neutral Cu atom interacting with a neutral Ge atom in vacuum, lowest-energy spin-unrestricted solution found; scalar-relativistic r2SCAN; ⟨S^2⟩ at 0.25 Å separation: 0.75; ⟨S^2⟩ at 0.3 Å separation: 0.75; ⟨S^2⟩ at 0.35 Å separation: 3.75; ⟨S^2⟩ at 0.4 Å separation: 3.75; ⟨S^2⟩ at 0.45 Å separation: 0.75; ⟨S^2⟩ at 0.5 Å separation: 3.75
neutral Kr atom interacting with a neutral Bi atom in vacuum, lowest-energy spin-unrestricted solution found; scalar-relativistic r2SCAN; ⟨S^2⟩ at 2.4 Å separation: 0.75; ⟨S^2⟩ at 2.6 Å separation: 3.75; ⟨S^2⟩ at 2.8 Å separation: 3.75; ⟨S^2⟩ at 3 Å separation: 3.75; ⟨S^2⟩ at 3.25 Å separation: 3.75; ⟨S^2⟩ at 3.5 Å separation: 3.75